Simulation summary

HSE06 gives MnFe$_2$Co$_3$ (010) [Cmmm, #65] (6.0 Å film) an electronic DOS in a window of about ±0.2 eV centered on the Fermi energy of 0.296 states/eV per atom, a spin polarization near E$_F$ of -31.84 % and a largest local magnetic moment (spin contribution) of 3.860 μ_B.
PBEsol gives Ti$_3$InN [C2/m, #12] an electronic DOS in a window of about ±0.2 eV centered on the Fermi energy of 0.668 states/eV per atom, a Voigt–Reuss–Hill shear modulus of 71.04 GPa, a modulus of elasticity (Hill average) of 182.9 GPa, a polycrystalline Poisson's ratio ν (Hill average) of 0.287, a polycrystalline P-wave velocity of 6.212 km s⁻¹ and a v$_t$ (polycrystal) of 3.393 km s⁻¹.
HSE06 gives TaW$_4$Ir$_5$ (110) [P4/mmm, #123] (7.8 Å film) an electronic DOS in a window of about ±0.2 eV centered on the Fermi energy of 0.654 states/eV per atom.
HSE06 predicts that Ti$_2$Si (100) [I4/mcm, #140] (9.1 Å film) has an electronic DOS in a window of about ±0.2 eV centered on the Fermi energy of 0.486 states/eV per atom.